Calculated properties

PBEsol predicts that ZrMoGa3 (space group Pc) has a formation energy from the elements of -0.35 eV per atom.